Calculated properties

Task: estimate the r2SCAN+rVV10 result for monoclinic Lu2HfSe4S (C2/m).
Answer: ΔE_f -1.90 eV atom⁻¹

Q: What does r²SCAN give for Cr2AlSi3 (C2) (no spin)?
A: The G is 135 GPa and the E-modulus is 329 GPa.

Task: estimate the r²SCAN result for monoclinic Eu3(BO3)2 (C2/m).
Answer: magnetization M 1.91 μB per atom

Q: What does HSE give for FeSbO4 (Cmmm)?
A: The spin-alignment-induced bandgap narrowing in HSE06 is 0.86 eV and the HSE06 energy gap of the FM spin configuration is 2.37 eV.

Q: What does derived from G0W0 with the Bethe-Salpeter equation (from r2SCAN) give for rhombohedral Cs3BP2 (R-3m)?
A: The computed distance of the optical gap E_opt from 3.1 eV is 0.49 eV.

Q: What does HSE give for orthorhombic CaTaF7 (calcium heptafluorotantalate) (Imma)?
A: The atomic volume is 22.7 Å³/atom.

Task: estimate the GGA-PBE result for tetragonal Zr4Ru5Rh2As6 (I4/mmm).
Answer: ρ 9.25 g/cm3, atomisation energy per atom 5.90 eV atom⁻¹ and N(E_F) 0.37 per eV per atom

Task: estimate the r²SCAN result for Tl2Ni(PO4)(OH) (P21).
Answer: atomic volume 15.4 Å³/atom

Task: estimate the GW (G0W0@r2SCAN) result for monoclinic AlF3·3H2O (Pc).
Answer: computed band gap 11.38 eV

Q: What does r2SCAN+rVV10 give for orthorhombic VIBr2 (Cmcm)?
A: The ρ is 4.58 g/cm3, the formation energy ΔE_cp relative to the most competing phases is 24 meV per atom and the atomisation energy per atom is 3.32 eV atom⁻¹.

Task: estimate the HSE result for trigonal Li2NiCl6 (P-31m).
Answer: computed band gap 1.43 eV

Q: What does r²SCAN give for orthorhombic FeAu(CN)3 (Aem2) (remark: the magnetic order is undecided)?
A: The largest local moment is 3.22 Bohr magnetons.

Q: What does r2SCAN+rVV10 give for rhombohedral Sc3CNF2 (R3m)?
A: The G is 76 GPa and the E-modulus is 182 GPa.

Q: What does r2SCAN+rVV10 give for Rb4BaS3 (Cmcm)?
A: The atomic volume is 47.7 Å³/atom.

Q: What does r²SCAN give for tetragonal Ta3Mo3N4 (P4mm)?
A: The ΔE_f is -0.86 eV atom⁻¹.

Task: estimate the r²SCAN result for monoclinic Lu2Si2O7 (lutetium disilicate) (C2/m).
Answer: r2SCAN product of volumetric thermal expansion coefficient and isothermal bulk modulus at 300 K 0.98 MPa/K